Simulation summary

Compound; System; Functional; Remark; Impurity segregation energy at the most favourable site with respect to a substitutional lattice site in bulk CuAl2 (negative = exothermic) [eV]
Zr on the Al site at the (112)[1-10] symmetric tilt grain boundary in θ-CuAl2; A = 0.83 nm² per solute; r2SCAN meta-GGA; not checked against measurements; -0.30